DFT results

Task: estimate the r2SCAN+rVV10 shifted to the HSE06 gap result for RhTe6I3 (space group R-3c).
Answer: long-wavelength limit of the optical refractive index n_∞ 3.73, high-frequency relative permittivity 13.9, 589 nm refractive index 4.46, birefringence Δn at long wavelengths 0.426, birefringence Δn at 589 nm 0.409 and optical absorption edge at 1 μm⁻¹ (direct transitions only) 1.43 eV

Task: estimate the r2SCAN shifted to the HSE06 gap result for phenakite-type LiZnPO4.
Answer: long-wavelength limit of the optical refractive index n_∞ 1.59, high-frequency relative permittivity 2.54, 589 nm refractive index 1.61, birefringence Δn at long wavelengths 0.011, birefringence Δn at 589 nm 0.012 and Abbe coefficient 74

Q: What does r2SCAN+U shifted to the HSE06 gap give for KNiRhF6 (space group #74)?
A: The long-wavelength limit of the optical refractive index n_∞ is 1.58, the high-frequency relative permittivity is 2.50, the 589 nm refractive index is 1.61, the birefringence Δn at long wavelengths is 0.045, the birefringence Δn at 589 nm is 0.064 and the Abbe coefficient is 29.

Task: estimate the r2SCAN+U shifted to the HSE06 gap result for RbNiCrF6 (space group #149).
Answer: long-wavelength limit of the optical refractive index n_∞ 1.45, high-frequency relative permittivity 2.09, 589 nm refractive index 1.46, birefringence Δn at long wavelengths 0.019, birefringence Δn at 589 nm 0.020 and Abbe coefficient 72

Task: estimate the r2SCAN shifted to the HSE06 gap result for Pr(SO4)Cl (space group P21/c).
Answer: long-wavelength limit of the optical refractive index n_∞ 1.77, high-frequency relative permittivity 3.15, 589 nm refractive index 1.80, birefringence Δn at long wavelengths 0.031, birefringence Δn at 589 nm 0.033 and Abbe coefficient 53

Task: estimate the r2SCAN+rVV10 shifted to the HSE06 gap result for Cs2LiCmAt6 (space group #225).
Answer: long-wavelength limit of the optical refractive index n_∞ 2.02, high-frequency relative permittivity 4.08, 589 nm refractive index 2.10, Abbe coefficient 18, optical absorption edge at 1 μm⁻¹ (direct transitions only) 3.61 eV and calculated absorption onset relative to the band gap 0.11 eV

Task: estimate the r2SCAN shifted to the HSE06 gap result for LiLaGeO4 (space group #60).
Answer: long-wavelength limit of the optical refractive index n_∞ 1.86, high-frequency relative permittivity 3.47, 589 nm refractive index 1.89, birefringence Δn at long wavelengths 0.013, birefringence Δn at 589 nm 0.014 and Abbe coefficient 49

Q: What does r2SCAN+rVV10 shifted to the HSE06 gap give for C7H11NO4S (space group P-1)?
A: The long-wavelength limit of the optical refractive index n_∞ is 1.71, the high-frequency relative permittivity is 2.92, the 589 nm refractive index is 1.74, the birefringence Δn at long wavelengths is 0.236, the birefringence Δn at 589 nm is 0.270 and the Abbe coefficient is 30.